HSE06+SOC run on ZnInGaTeSe3 [P1], electron carriers finished: highest power factor over relaxation time (with a coefficient of at least 100 microvolt per K, 300 K) = 1.7 ×10¹⁰ W/(m K² s), highest power factor over relaxation time (with a coefficient of at least 100 microvolt per K, 600 K) = 5.8 ×10¹⁰ W/(m K² s), highest power factor over relaxation time (with a coefficient of at least 100 microvolt per K, 900 K) = 17 ×10¹⁰ W/(m K² s)
r²SCAN+SOC run on Zn3BeS4 [R3m], holes finished: highest power factor over relaxation time (300 K) = 8.4 ×10¹⁰ W/(m K² s), highest power factor over relaxation time (600 K) = 21 ×10¹⁰ W/(m K² s), highest power factor over relaxation time (900 K) = 42 ×10¹⁰ W/(m K² s)
r²SCAN+SOC run on Mg2HgZnS4 [I-42m], electron carriers finished: highest power factor over relaxation time (300 K) = 1.9 ×10¹⁰ W/(m K² s), highest power factor over relaxation time (600 K) = 5.2 ×10¹⁰ W/(m K² s), highest power factor over relaxation time (900 K) = 9.3 ×10¹⁰ W/(m K² s)
r²SCAN+SOC run on SrMgGe2O6 [C2/c], electron carriers finished: highest power factor over relaxation time (300 K) = 2.6 ×10¹⁰ W/(m K² s), highest power factor over relaxation time (600 K) = 7.2 ×10¹⁰ W/(m K² s), highest power factor over relaxation time (900 K) = 13 ×10¹⁰ W/(m K² s)
r²SCAN+SOC run on Na2GeO3 [Cmc21], holes finished: highest power factor over relaxation time (300 K) = 20 ×10¹⁰ W/(m K² s), highest power factor over relaxation time (600 K) = 22 ×10¹⁰ W/(m K² s), highest power factor over relaxation time (900 K) = 19 ×10¹⁰ W/(m K² s)
HSE06+SOC run on MgZrPt2Sb2 [I-42d], electrons finished: highest power factor over relaxation time (with a coefficient of at least 100 microvolt per K, 300 K) = 1.4 ×10¹⁰ W/(m K² s)
HSE06+SOC run on Mg2C3 [Pnnm], holes finished: highest power factor over relaxation time (300 K) = 12 ×10¹⁰ W/(m K² s), highest power factor over relaxation time (600 K) = 34 ×10¹⁰ W/(m K² s), highest power factor over relaxation time (900 K) = 62 ×10¹⁰ W/(m K² s)
r²SCAN+SOC run on Ba2Ca2BiPO [I4mm], electron carriers (remark: The undoped crystal's own electrons and holes change the coefficient by 10 μV/K or more up to 10¹⁸ per cm³ at 300 K, up to 10¹⁹ at 600 K and up to 10¹⁹ at 900 K, and the second set's often at heavier doping and lower temperature too. Those values hang on the gap, and on giving electrons and holes the same relaxation time. r2SCAN usually makes a gap too narrow. HSE06 gives these bands a gap of 0.37 eV) finished: highest power factor over relaxation time (300 K) = 2.5 ×10¹⁰ W/(m K² s), highest power factor over relaxation time (600 K) = 7.0 ×10¹⁰ W/(m K² s), highest power factor over relaxation time (900 K) = 12 ×10¹⁰ W/(m K² s)